We ran DFT (PBEsol) on Ag₃Ti (P6₃/mmc, no. 194) and found that its Poisson's ratio (Hill average) is 0.361, its longitudinal speed of sound in a polycrystal is 4.294 km/s, its transverse speed of sound in a polycrystal is 2.001 km/s and its elastic Debye temperature is 262.6 K. We ran hybrid DFT (HSE06) on GaNi₄Ge₃ (Im3̄m, no. 229) and found that its Poisson's ratio (Hill average) is 0.440, its longitudinal speed of sound in a polycrystal is 4.557 km/s, its transverse speed of sound in a polycrystal is 1.497 km/s and its elastic Debye temperature is 219.8 K. When HfMgF₆ (Fm3̄m, no. 225) is calculated with DFT-LDA, the Poisson's ratio (Hill average) is 0.309, the longitudinal speed of sound in a polycrystal is 5.805 km/s, the transverse speed of sound in a polycrystal is 3.050 km/s and the elastic Debye temperature is 411.2 K. We ran MACE-MPA-0+D3(BJ) (machine-learned potential) on Pb6SiO8 (F-43m) and found that its Poisson's ratio (Hill average) is 0.276, its longitudinal speed of sound in a polycrystal is 2.823 km/s, its transverse speed of sound in a polycrystal is 1.571 km/s and its elastic Debye temperature is 191.5 K.